Simulation summary

Q: What does M11 give for In2STe2 in No. 44?
A: The computed band-gap energy is 6.0 eV.

Task: estimate the HSEsol+SOC result for hexagonal Ni3Sn.
Answer: mean density of states in a window of roughly ±0.2 eV centred on EF 0.309 states/eV per atom

Task: estimate the PET-OMat-S (machine-learned potential) result for ZnAlAsSe in R3m (remark: without LO-TO splitting).
Answer: highest Γ-point phonon frequency 353 1/cm

Q: What does DD-r²SCANH give for Rb2LuGaBr6 in No. 148?
A: The computed band-gap energy is 5.4 eV.